## rhombohedral PbCdTe2 (R-3m), under uniaxial strain of +1.2% in the [0001] direction
PBE results
D(E) averaged from about 0.2 eV below to about 0.2 eV above E_F: 0.086 states/eV per atom

## orthorhombic Ba2ZrTiO6 (Amm2)
LDA results
distance from O to its farthest first-shell neighbor: 2.101 Å

## rhombohedral KYF4 (potassium yttrium tetrafluoride) (R-3m)
PBEsol results
static relative permittivity: 8.4

## demicheleite-(Cl) (bismuth thiochloride) (Pnma), under 6 GPa
r2SCAN+D3(BJ) results
distance from S to its farthest first-shell neighbor: 2.652 Å
dilatation ΔV/V: -12.93 %